{"compound": "rutile GeO₂ (P42/mnm) containing 7.5×10²⁰ cm⁻³ substitutional Ta on Ge sites (2.08% site fraction)", "system": "periodic array of neutral dopants, at the undoped r2SCAN lattice, no spin-orbit coupling", "method": "LAK on r²SCAN geometries", "remark": "not checked against measurements; dopant states pin the Fermi level, so the carrier count is an estimate", "Ta-projected weight of the conduction-band edge [%]": 5.0, "exchange splitting of the conduction band minimum (minority minus majority spin) [eV]": 0.022}